DFT-PBE run on Ta2NbPO10 (Pm) (remark: doubtful) finished: electron effective mass m* = 1.30 m_e